Computed values

- zinc blende gallium phosphide, Si_i defect: HSE06 hybrid DFT d_min(Si–P), q = +2 2.34 angstrom